crystal, symmetry, system, method, result
CsCl-type ScCo, -, -, DFT (r2SCAN), maximum local moment m_max 1.18 Bohr magnetons; μ0M 0.00 T; modulus of the electron spin polarization P(EF) 0.00 %
MgPd4Au4, I4/mmm, NM calculation, DFT (r2SCAN), atomic volume 16.1 Å3/atom
YIr2Si2, I4/mmm, -, DFT (r2SCAN), magnetic moment per atom 0.00 μB per atom
Zr3Ti2Si3, P6_3/mcm, -, "PBEsol, harmonic", "PBEsol frequency of the lowest zone-center optical mode (imaginary given as negative) 101 1/cm; GGA-PBEsol frequency of the top Gamma-point phonon excluding the LO shift 375 1/cm; lowest phonon frequency at cell-doubling q-points (PBEsol, negative if imaginary) 84 1/cm; most negative phonon frequency (PBEsol, 0 if no imaginary modes) 0 1/cm; maximum phonon frequency (PBEsol) 383 1/cm; ⟨ωph⟩ from PBEsol 238 1/cm"